Simulation summary

| formula | system | functional | remark | result |
|---|---|---|---|---|
| alpha-cristobalite SiO2 (101) surface carrying 4.9 × 10¹⁴ single silanols/cm² | band of the rock of CH3 bonded to C (mixed with the C-C stretch of CH3 bonded to C; the 3rd highest in wavenumber of 5 such; 6 modes per cell) at the reacting site after the step O-H* + Hf(OiPr)4 → O-Hf(OiPr)3* + iPrOH, 1.6 nm² cell | rev-vdW-DF2 | such values missed their lab check in r2SCAN+rVV10; the product may have lower forms | intensity-weighted harmonic frequency ΣI_iω_i/ΣI_i 905 1/cm |
| Si(100)-(2×1), with one H on each dimer atom | band of the umbrella of CH3 bonded to C (6 modes per cell) at the reacting site after the step Si-H* + Mo(NtBu)2(NMe2)2 → Si-Mo(NtBu)2(NMe2)* + HNMe2, 1.2 nm² cell | GGA-PBEsol | the product may have lower forms | intensity-weighted harmonic frequency ΣI_iω_i/ΣI_i 1310 1/cm |
| bare Ru(0001) surface | band of the Al-O stretch of O bonded to Al, C and Ru (one mode per cell) at the reacting site after the step AlMe2(OiPr) → AlMe(OiPr)* + Me*, 1.0 nm² cell | rev-vdW-DF2 | such values missed their lab check in r2SCAN+rVV10; the product may have lower forms | ν̃_harm 493 1/cm |
| clean (-111) surface of HfO2 in the monoclinic phase | band of the skeletal bend at Si bonded to two C, N and O (mixed with the antisymmetric Hf-O stretch of O bonded to two Hf and Si; the higher in wavenumber of 2 such; one mode per cell) at the reacting site after the step SiMe2(NMe2)2 → SiMe2(NMe2)* + NMe2*, 1.3 nm² cell | r2SCAN+rVV10 | such values missed their lab check in r2SCAN+rVV10; the product may have lower forms; less sure, as it couples to atoms that were held | ν̃_harm 487 1/cm; harmonic freq. (deuterated, H → D) 471 1/cm |
| gallium nitride | Sn substitutional on Ga paired with a Li substitutional on Ga, charge -1, Cs symmetry, local vibrational mode: the 2nd highest of 9, mostly of atoms other than the defect's Li | r²SCAN | may lie within the host's longitudinal optical band | ν_harm 759 1/cm; harmonic frequency ω with nitrogen-15 substituted for one nitrogen-14 atom at a distance of 2.04 Å from the defect's lithium 751 1/cm |